SnRb$_{2}$Te$_{5}$ (space group I4/mcm) was studied in G0W0@r²SCAN, where its calculated minimum direct gap minus fundamental gap from G0W0, excluding exciton binding equals 0.00 eV. Within G0W0@r²SCAN, Y$_{2}$P$_{4}$O$_{13}$ (space group C222$_{1}$) is found to have a calculated minimum direct gap minus fundamental gap from G0W0, excluding exciton binding of 0.00 eV. MgAl2O4 spinel (space group Fd-3m) was studied in G0W0@r²SCAN, where its calculated minimum direct gap minus fundamental gap from G0W0, excluding exciton binding equals 0.00 eV. Sn$_{3}$BaS$_{4}$ (space group Pm) was studied in G0W0@r²SCAN, where its calculated minimum direct gap minus fundamental gap from G0W0, excluding exciton binding equals 0.00 eV. C$_{9}$H$_{11}$O$_{2}$N$_{3}$S (space group Cc) was studied in G0W0@r²SCAN, where its calculated minimum direct gap minus fundamental gap from G0W0, excluding exciton binding equals 0.00 eV. GeSiO$_{4}$ (space group I-4) was studied in G0W0@r²SCAN, where its calculated minimum direct gap minus fundamental gap from G0W0, excluding exciton binding equals 0.08 eV. zinc-blende CdSe (space group F-43m) was studied in G0W0@r²SCAN, where its calculated minimum direct gap minus fundamental gap from G0W0, excluding exciton binding equals 0.00 eV. Within G0W0@r²SCAN, lithium calcium silicate (space group I-42m) is found to have a calculated minimum direct gap minus fundamental gap from G0W0, excluding exciton binding of 0.47 eV. yttrium borate (space group Pnma) was studied in G0W0@r²SCAN, where its calculated minimum direct gap minus fundamental gap from G0W0, excluding exciton binding equals 0.02 eV. Zr3WN6 (space group Ia-3) was studied in G0W0@r²SCAN, where its calculated minimum direct gap minus fundamental gap from G0W0, excluding exciton binding equals 0.00 eV. Within G0W0@r²SCAN, BeCaAsF (space group P4/nmm) is found to have a calculated minimum direct gap minus fundamental gap from G0W0, excluding exciton binding of 0.00 eV. TiLiKF$_{6}$ (space group Pnma) was studied in G0W0@r²SCAN, where its calculated minimum direct gap minus fundamental gap from G0W0, excluding exciton binding equals 0.00 eV. WTiY$_{2}$O$_{8}$ (space group I-4) was studied in G0W0@r²SCAN, where its calculated minimum direct gap minus fundamental gap from G0W0, excluding exciton binding equals 0.13 eV. lithium calcium germanate (space group I-42m) was studied in G0W0@r²SCAN, where its calculated minimum direct gap minus fundamental gap from G0W0, excluding exciton binding equals 0.00 eV. Within G0W0@r²SCAN, Al$_{2}$SiTe (space group I-42d) is found to have a calculated minimum direct gap minus fundamental gap from G0W0, excluding exciton binding of 0.00 eV. CdMgSe$_{2}$ (space group P-4m2) was studied in G0W0@r²SCAN, where its calculated minimum direct gap minus fundamental gap from G0W0, excluding exciton binding equals 0.00 eV.